First-principles data

Compound & Symmetry & Case & Theory & Remark & Surface energy [J/m²] \\
\hline
monoclinic CuNi$_2$(001) surface & C2/c & t$_{film}$ = 10.1 Å & EAM (force field) & - & 1.63 \\
monoclinic Al$_5$Co$_4$Si(010) surface & C2/m & t$_{film}$ = 7.9 Å & r2SCAN & - & 1.97 \\
monoclinic Zr$_3$Ba$_2$O$_8$(110) surface & C2/m & t$_{film}$ = 17.2 Å & SG4 & doubtful: it includes the strain energy of another functional's geometry & 0.80 \\
tetragonal InCu$_2$Sc$_2$(100) surface & P4/mbm & t$_{film}$ = 7.1 Å & PBEsol & - & 1.65 \\
tetragonal CoTa$_4$Si(100) surface & I422 & t$_{film}$ = 12.2 Å & HSE06 & doubtful: it includes the strain energy of another functional's geometry & 3.30 \\
tetragonal silver cadmium iodide(101) surface & I$\bar{4}$2m & t$_{film}$ = 11.3 Å & HISS & doubtful: it includes the strain energy of another functional's geometry & 0.08 \\
Heusler SnCuRh$_2$(110) surface & Fm$\bar{3}$m & t$_{film}$ = 4.3 Å & r2SCAN+SOC & doubtful: it includes the strain energy of another functional's geometry & 1.71 \\
monoclinic In$_2$RbCsO$_2$(010) surface & Cm & t$_{film}$ = 5.3 Å & PBEsol & doubtful: the cells may differ in a second way, such as a distortion that only some of them made, so their differences needn't come from the stated change & 0.31 \\
tetragonal NaH$_3$ZnO$_3$(110) surface & P4$_2$bc & t$_{film}$ = 7.6 Å & r2SCAN & - & 0.73 \\
rhombohedral ZnRh$_4$Zr$_2$Sc(11$\bar{2}$0) surface & R$\bar{3}$m & t$_{film}$ = 6.7 Å & r2SCAN & - & 1.78 \\
monoclinic LaN$_2$(010) surface & C2/c & t$_{film}$ = 6.1 Å & optPBE-vdW & doubtful: it includes the strain energy of another functional's geometry & 1.18 \\
KIrS2 & R3m & (11-20) surface, 9.2 Å film & r2SCAN & - & 0.94 \\
Br6 Cs2 W1 & Fm$\bar{3}$m & (111) slab, 12.2-Å-thick slab & rVV10 & doubtful: it includes the strain energy of another functional's geometry & 0.20 \\
orthorhombic CrHfP(001) surface & Pnma & t$_{film}$ = 7.5 Å & PET-OMat-S (machine-learned potential) & - & 2.11 \\
MnPt3Sb8 & R-3 & (0001) surface, 7.4 Å film & r2SCAN & not the ground state; doubtful: it includes the strain energy of another functional's geometry & 1.07 \\
rhombohedral Ni$_3$PtSc$_4$(11$\bar{2}$0) surface & R$\bar{3}$m & t$_{film}$ = 6.7 Å & r2SCAN & - & 1.44 \\
tetragonal ScSrP(100) surface & P4/nmm & t$_{film}$ = 4.2 Å & PET-OMAD-S (machine-learned potential) & - & 0.63 \\
orthorhombic FeMnB$_3$(001) surface & Cmcm & t$_{film}$ = 7.4 Å & PBEsol & - & 3.03 \\
Zr6CN2 & P-31m & (10-10) surface, 4.9 Å film & LDA & doubtful: it includes the strain energy of another functional's geometry & 2.17 \\
HfTaNiSi2 & C2/m & (010) surface, 5.7 Å film & r2SCAN & - & 2.57 \\
hexagonal CoMnGe(10$\bar{1}$0) surface & P$\bar{6}$2m & t$_{film}$ = 10.5 Å & PBEsol & - & 2.24 \\
AgGa3Al & P63mc & (10-10) surface, 7.7 Å film & PBEsol & - & 0.78 \\
tetragonal Ga$_2$AgSc$_2$(100) surface & P4/mbm & t$_{film}$ = 13.4 Å & LDA & doubtful: it includes the strain energy of another functional's geometry & 1.80 \\
Mg2PtAl & P63/mmc & (0001) surface, 12.9 Å film & r2SCAN & - & 0.91 \\
tetragonal TaHfC$_2$(110) surface & P4/nmm & t$_{film}$ = 9.0 Å & HSE06 & doubtful: it includes the strain energy of another functional's geometry & 1.63 \\
SrPdMnGe2 & I-4m2 & (100) surface, 4.3 Å film & PET-OMat-S (machine-learned potential) & - & 0.94 \\
tetragonal Ru$_2$V$_3$(110) surface & P4/mmm & t$_{film}$ = 8.4 Å & PBEsol & - & 2.87 \\
trigonal Sn$_6$MgBa$_2$(11$\bar{2}$0) surface & P$\bar{3}$m1 & t$_{film}$ = 6.9 Å & HSE06 & doubtful: it includes the strain energy of another functional's geometry & 0.53 \\
tetragonal Al$_2$Ru$_3$Mo(110) surface & P4/mmm & t$_{film}$ = 4.2 Å & LDA & doubtful: it includes the strain energy of another functional's geometry & 2.89 \\
tetragonal Cd$_2$OTe(110) surface & I$\bar{4}$2d & t$_{film}$ = 6.1 Å & HSE06 & doubtful: it includes the strain energy of another functional's geometry & 0.36 \\
tetragonal Sn$_4$Pd(100) surface & P4/nbm & t$_{film}$ = 12.9 Å & r2SCAN & - & 0.66 \\
orthorhombic Ni$_2$Fe$_3$(100) surface & Pmna & t$_{film}$ = 8.0 Å & MACE-MPA-0 (machine-learned potential) & - & 2.21 \\